Computed values

According to r²SCAN, Cr6GaGe (space group Pm-3) has a magnetic moment per atom of 0.00 μB/atom.